DFT results

Compound, Symmetry, System, Theory, Remark, Result
Li4CuNBr2, Immm, "(100) surface, 3.6 Å film", PET-OMAD-S (machine-learned potential), -, surface formation energy 0.7 J/m^2
TlAu3O6, C2/m, "manganese atom occupying a gold lattice site (site 2 of 2), 1 in 9", r2SCAN+rVV10, -, a-axis lattice constant 10.35 angstrom; b 6.801 angstrom; unit-cell edge length c 3.918 angstrom; average distance from the dopant site to its 4 nearest neighbors 1.890 angstrom; ΔV/V (per-atom volumes) -3.069 %
IrSbTe (001), P213, 12.8 Å film, TASK, -, conduction band minimum below the vacuum level 4.1 eV
PtCu6 (10-11), R-3m, 3.5 Å film, r²SCAN, -, work function φ 4.5 eV
Sc2CoAl8, P4/mmm, "neutral aluminum interstitial, 33-atom cell, from the pure elements", PBEsol, -, formation enthalpy 1.4 eV
TlSe-type InGaTe2, I4/mcm, "Si substituting for Ga, 1 in 8", r2SCAN+SOC, doubtful: it includes the strain energy of another functional's geometry, ΔE_sub 1.3 eV
CdZn3Si2O8, Imm2, "germanium atom occupying a silicon lattice site, 1 in 4", r²SCAN, -, ΔE_sub 2.7 eV
MnCu2Ga, P4/mmm, "neutral copper antisite on the manganese site, 32-atom cell", r²SCAN, -, density of states N(E) averaged over approximately E_F ± 0.4 eV 0.348 states/eV per atom; spin polarisation of the electronic states near the Fermi level -4.16 %; total spin moment m_s of the cell 3.45 μB; maximum local spin moment 3.841 μB